CaTe2O5 [No. 14], tellurium interstitial (Te_i), under the most favorable growth conditions for the defect
functional: r2SCAN with HSE06 band edges
formation energy with Fermi level in mid gap: 3.01 eV

chalcopyrite InGaP2 [I-42d], In vacancy
functional: HSE
transition level above valence band (+3/+1): 0.47 eV
transition level below conduction band (+3/+1): 1.50 eV
transition level above valence band (-2/-3): 1.19 eV
transition level below conduction band (-2/-3): 0.78 eV